First-principles data

crystal; space group; system; functional; remark; result
HfPd4Zn5; P4/mmm; (101) facet, d_slab = 6.0 Å; WC; -; density of states within about 0.2 eV of the Fermi level 0.531 states/eV per atom
Nb8V2Mo; C2/m; (110) surface, 8.7 Å film; DFT-HSE06; -; calculated band gap 0.00 eV
AsCsMg4P2; P4/mmm; As-site Ge (GeAs), substitution level 1/4; DFT-r2SCAN; -; "net spin moment of the cell 0.999 μB; largest spin moment on one atom 0.167 μB"
CrCs2F6; -; (110) slab, approx. thickness 13 Å, Br instead of the outermost F; DFT-PBEsol; -; "density of states within about 0.2 eV of the Fermi level 0.894 states/eV per atom; spin polarisation near the Fermi level 92.51 %; largest spin moment on one atom 1.939 μB"
KNbO3; Amm2; C substituting for O (6-fold site), 1 in 18; DFT-r2SCAN; -; "lattice constant a 3.967 Å; lattice constant b 5.773 Å; lattice constant c 5.792 Å; mean distance from the doped site to its nearest neighbour 2.150 Å; change in volume per atom 1.928 %"
AuGaS2; R-3m; (11-20) facet, d_slab = 3.6 Å; DFT-HSE06; -; electron affinity 3.44 eV
Cr3GaSe8Ti; R3m; -; DFT-HSE06; -; "calculated widest gap near the Fermi level 0.683 eV; calculated gap between filled and empty levels 0.683 eV; largest spin moment on one atom 3.095 μB"
Ga2In3Te5; C2/m; -; DFT-PBEsol; without LO-TO splitting; top optical phonon 132 cm⁻¹
Cd2HgS3; P3m1; (11-20) facet, d_slab = 4.1 Å; SCAN; doubtful: it includes the strain energy of another functional's geometry; surface energy 0.32 J/m²
CaLa3Pt2Si2; Pm; -; DFT-PBEsol; -; volume 24.6 Å³ per atom
CuHfPt2; Pmmn; (001) facet, d_slab = 9.6 Å; MACE-MPA-0 (machine-learned potential); -; surface energy 1.28 J/m²
Rb2Te5; C2/m; (110) facet, d_slab = 6.7 Å; sX-LDA; -; electron affinity 2.78 eV
FeNi4Zn3; P4/mmm; -; DFT-HSE06; doubtful: it relaxed to a cell whose proportions differ from the given one's by over 8%; energy of formation -0.26 eV per atom
Ti2Si; I4/mcm; -; DFT-PBEsol; -; volume 15.1 Å³ per atom
Ge3Mg4SnSr2; C222; -; DFT-r2SCAN; doubtful; density of states within about 0.4 eV of the Fermi level 0.178 states/eV per atom
AlCaMgZn2; I-4m2; (100) facet, d_slab = 6.3 Å; DFT-r2SCAN; -; work function 3.43 eV
Br6NaTa; C2/m; 2D sheet, 1L; HSE06+D3; -; cleavage energy 0.14 J/m²
MgCdSeTe; Cc; -; DFT-HSE06; -; shortest distance between two atoms 2.585 Å
HgMgSe2; Pmn2_1; Se-site Sb (SbSe) (next to 1 Hg and 3 Mg), substitution level 1/16; DFT-PBEsol; -; substitution energy 2.74 eV
BiSc8Sn3; I4mm; -; DFT-r2SCAN; -; volume 24.0 Å³ per atom
IrMnZr; C2/m; Mn-site Ti (TiMn), substitution level 1/12; HSEsol; -; "density of states within about 0.4 eV of the Fermi level 0.610 states/eV per atom; spin polarisation near the Fermi level -0.22 %; largest spin moment on one atom 3.708 μB"
CoB; I41/amd; -; HSE12s; -; density of states within about 0.4 eV of the Fermi level 0.227 states/eV per atom
S5Sc4Se; C2/m; (010) facet, d_slab = 5.5 Å; DFT-r2SCAN; -; electron affinity 4.49 eV
Au4W; I4/m; -; MACE-MPA-0 (machine-learned potential); -; bulk modulus 176 GPa
In4Al2NP5; Pm; Si substituting for Al (site 2 of 2), 1 in 4; PET-OMat-S (machine-learned potential); -; substitution energy 1.18 eV
Ga2GeSe; I-42d; -; DFT-PBEsol; without LO-TO splitting; top optical phonon 289 cm⁻¹
Au5La; P6/mmm; Au-site Zn (ZnAu) (6-fold site), 3.33% Zn-doped; DFT-PBEsol; -; density of states within about 0.4 eV of the Fermi level 0.556 states/eV per atom
MnTiV2; Immm; -; DFT-r2SCAN; -; bulk modulus 191 GPa
AgInZr2; P4/mmm; Ag-site Cd (CdAg), substitution level 1/8; DFT-HSE06; -; density of states within about 0.4 eV of the Fermi level 0.660 states/eV per atom
BeHg4STe4; Cm; -; DFT-PBEsol; -; calculated band gap 0.00 eV
Hf6NiTe2; P31m; neutral Hf vacancy defect (VHf) (11-fold site), relative to the pure elements, supercell of 27 atoms; DFT-PBEsol; -; defect formation energy 1.54 eV
Ti6AlSn; P-3m1; -; DFT-r2SCAN; -; "lattice constant a 5.825 Å; lattice constant c 9.381 Å; density 5.216 g/cm³; mean distance to the nearest neighbour 2.850 Å; mean distance from Sn to its 12 nearest neighbours 2.915 Å"